Q: What does r2SCAN meta-GGA give for SiO2 (space group P6222)?
A: The electron effective mass m* is 0.53 m₀.
Experiment gives SiO2 (amorphous) an electron mass of 0.5 m_e (film, tunnelling effective mass, thermally grown thin oxide, Fowler-Nordheim tunnelling).

Task: estimate the r2SCAN meta-GGA result for pyrochlore Sn2Nb2O7.
Answer: electron effective mass m* 1.10 m₀

Q: What does r2SCAN meta-GGA give for monoclinic K2Na2NpO4 (space group C2/m)?
A: The electron effective mass m* is 0.84 m₀.

Q: What does r2SCAN meta-GGA give for orthorhombic TaSbO4 (space group Cmc21)?
A: The electron effective mass m* is 1.60 m₀.

Task: estimate the r²SCAN+U result for Ni5FeO4(BO3)2 (space group Pmc21).
Answer: electron effective mass m* 2.00 m₀

Task: estimate the r2SCAN meta-GGA result for rhombohedral AgInS2 (space group R-3m).
Answer: electron effective mass m* 0.20 m₀

Q: What does r²SCAN+U give for tetragonal ZnMn(SeO4)2 (space group I-4m2)?
A: The electron effective mass m* is 0.38 m₀.

Task: estimate the r2SCAN meta-GGA result for cubic Fr2RbNbF6 (space group Fm-3m).
Answer: electron effective mass m* 11.00 m₀

Task: estimate the r²SCAN+rVV10 result for NaHg2InBr4 (space group P1).
Answer: electron effective mass m* 1.10 m₀

Q: What does r²SCAN+rVV10 give for monoclinic C10H18CaCl2N2O4 (space group P21/c)?
A: The electron effective mass m* is 8.50 m₀.

Q: What does HSE06 hybrid DFT give for NiIrO4 (space group Cmmm)?
A: The electron effective mass m* is 1.10 m₀.

Q: What does r2SCAN meta-GGA give for CoHf6Cl15 (space group Im-3m)?
A: The electron effective mass m* is 1.30 m₀.